Computed values

AlO(NO3) [Pbca, orthorhombic] by r2SCAN+rVV10 → formation energy -1.53 eV per atom
Na3Ni2RuO6 [Fddd] by r2SCAN+U → formation energy -1.53 eV per atom
Zr2Nb3Sn3 [I4/m, tetragonal] by DFT-r2SCAN → formation energy -0.36 eV per atom
VTe [R-3m] by r2SCAN+rVV10 → formation energy -0.59 eV per atom
BiFeO3 [Pc, monoclinic] by r2SCAN+U → formation energy -1.53 eV per atom
ZnGa2S4 [P-42m, tetragonal] by DFT-r2SCAN → formation energy -0.88 eV per atom
Mn2FeCo [P4/nmm] by DFT-r2SCAN → formation energy -0.12 eV per atom
Al2HfSe5 [R3m, rhombohedral] by r2SCAN+rVV10 → formation energy -1.19 eV per atom